Within PBEsol, a CoMn2Ni(110) slab in P4/mmm (film 4.0 angstroms in thickness) (remark: doubtful) is found to have a density of states within about 0.2 eV of the Fermi level of 1.382 states/eV per atom and a spin polarisation near the Fermi level of 14.84 %.
Within SevenNet-l3i5+D3(BJ) (machine-learned potential), I6LaY in R3 is found to have a shear modulus (Hill average) of 5.35 GPa, a Young's modulus (Hill average) of 13.86 GPa, a highest zone-centre vibration of the computed cell of 156.5 cm⁻¹, an energy of mixing from YI3 and LaI3 in the R-3 structure of -0.554 meV/atom and a Poisson's ratio (Hill average) of 0.296.